First-principles data

## PbSnS2 (R-3m), (10-10) surface, 5.9 Å film
PBE results
remark: doubtful: it includes the strain energy of another functional's geometry
surface energy: 0.40 J/m²

## reidite (ZrSiO4) (I41/a, #88), (001) surface plane, 8.0 Å thick film
rigid-ion Morse (force field) results
surface energy: 1.72 J/m²

## Ni2GaAs (Pmc21, #26), (010) surface plane, 17.4 Å thick film
PBE results
surface energy: 1.25 J/m²

## ZnSiN2 (R-3m, #166), (11-20) surface plane, 7.1 Å thick film
PBE results
surface energy: 1.98 J/m²

## Li2Si (R-3m, #166), (11-20) surface plane, 4.3 Å thick film
PBEsol results
surface energy: 0.66 J/m²

## GaAl2P3 (Imm2), (100) surface, 5.8 Å film
r2SCAN results
remark: doubtful: it includes the strain energy of another functional's geometry
surface energy: 1.06 J/m²

## α-quartz GeO2 (P3221), (0001) surface, 11.4 Å film
r2SCAN results
surface energy: 0.68 J/m²

## BaCdSbF (P4/nmm, #129), (100) surface plane, 9.1 Å thick film
PBEsol results
surface energy: 0.56 J/m²

## RhPb2 (I4/mcm, #140), (101) surface plane, 11.0 Å thick film
PBEsol results
surface energy: 0.74 J/m²

## HfSiC2 (P3m1), (11-20) surface, 6.7 Å film
PBEsol results
remark: doubtful: it includes the strain energy of another functional's geometry
surface energy: 1.70 J/m²

## MgCdZn2O4 (P3m1, #156), (11-20) surface plane, 6.6 Å thick film
MACE-MPA-0 (machine-learned potential) results
surface energy: 0.83 J/m²

## AgAl5 (C2/m, #12), (100) surface plane, 14.0 Å thick film
WC results
remark: doubtful: it includes the strain energy of another functional's geometry
surface energy: 0.98 J/m²

## Ti2Pd3 (Cmcm, #63), (001) surface plane, 4.6 Å thick film
MEAM (force field) results
surface energy: 1.95 J/m²

## PbS (P63mc, #186), (11-20) surface plane, 6.2 Å thick film
revPBE results
surface energy: 0.39 J/m²

## In2GaNAs2 (Imm2, #44), (100) surface plane, 3.9 Å thick film
WC results
remark: doubtful: it includes the strain energy of another functional's geometry
surface energy: 0.42 J/m²

## TiSi (Cmmm, #65), (010) surface plane, 10.3 Å thick film
PBEsol results
surface energy: 1.39 J/m²

## Hf3Ge2 (P4/mbm, #127), (100) surface plane, 10.7 Å thick film
PBE results
remark: doubtful: it includes the strain energy of another functional's geometry
surface energy: 2.16 J/m²

## LaIrSi3 (I4mm, #107), (100) surface plane, 6.4 Å thick film
PBE results
remark: doubtful: it includes the strain energy of another functional's geometry
surface energy: 1.28 J/m²

## ZrP2 (Pnma, #62), (010) surface plane, 5.2 Å thick film
MACE-MPA-0 (machine-learned potential) results
surface energy: 1.31 J/m²

## MgSnCTe (R3m, #160), (11-20) surface plane, 7.8 Å thick film
PBE results
surface energy: 0.37 J/m²

## chalcopyrite AgGaS2, (110) surface plane, 12.0 Å thick film
r2SCAN results
surface energy: 0.45 J/m²

## stishovite (SiO2) (P42/mnm), (100) surface, 14.7 Å film
MACE-MPA-0 (machine-learned potential) results
surface energy: 0.96 J/m²
measured: SiO2 (phase not stated): mean surface energy = 0.307 J/m² (silica)

## Ni3AuIn2 (I4mm, #107), (100) surface plane, 5.8 Å thick film
PBEsol results
surface energy: 1.35 J/m²

## LiMg2Pt (Fm-3m), (110) surface, 6.8 Å film
WC results
remark: doubtful: it includes the strain energy of another functional's geometry
surface energy: 1.11 J/m²

## SrAl2Si2 (P-3m1, #164), (11-20) surface plane, 6.3 Å thick film
PBE results
remark: doubtful: it includes the strain energy of another functional's geometry
surface energy: 0.83 J/m²

## CoNiAl2 (P4/mmm, #123), (110) surface plane, 4.0 Å thick film
PBE results
remark: doubtful: it includes the strain energy of another functional's geometry
surface energy: 1.88 J/m²

## RuO2 (P42/mnm), (100) surface, 6.7 Å film
AM05 results
remark: doubtful: it includes the strain energy of another functional's geometry
surface energy: 1.63 J/m²

## RhPt (R-3m, #166), (10-10) surface plane, 4.7 Å thick film
r2SCAN results
surface energy: 2.14 J/m²

## Na4SbVAs4 (I222, #23), (010) surface plane, 10.5 Å thick film
PBE results
surface energy: 0.49 J/m²

## B1 BaS, (110) surface plane, 13.7 Å thick film
PBE results
surface energy: 0.65 J/m²

## CrAs (Pnma), (010) surface, 7.2 Å film
PBEsol results
remark: doubtful: it includes the strain energy of another functional's geometry
surface energy: 1.47 J/m²

## PtGe2 (Pnnm, #58), (010) surface plane, 6.2 Å thick film
optB86b-vdW results
remark: doubtful: it includes the strain energy of another functional's geometry
surface energy: 1.32 J/m²